First-principles data

cesium sodium chromium fluoride Cs2NaCrF6 [R-3m, #166] by r2SCAN+U → square root of the per-axis mean-square displacement (MSD) of Cs at 0 K 0.045 angstrom, square root of the per-axis mean-square displacement (MSD) of Na at 0 K 0.063 angstrom, square root of the per-axis mean-square displacement (MSD) of Cr at 0 K 0.041 angstrom, square root of the per-axis mean-square displacement (MSD) of F at 0 K 0.068 angstrom